yttrium scandium telluride (YScTe) (P4/nmm, tetragonal) was studied in DFT (PBEsol), where its heat of formation equals -0.97 eV/atom.
Within rVV10, a 2D sheet of CrSb3S8 (R-3m, rhombohedral) (1-layer slab) is found to have a heat of formation of -0.30 eV/atom.
V3CrMn intermetallic (Cmcm, orthorhombic) was studied in DFT (PBEsol), where its heat of formation equals -0.20 eV/atom.
lithium magnesium cobalt fluoride (Li2MgCoF6) (R3, rhombohedral) was studied in HSE06 hybrid DFT, where its heat of formation equals -3.09 eV/atom.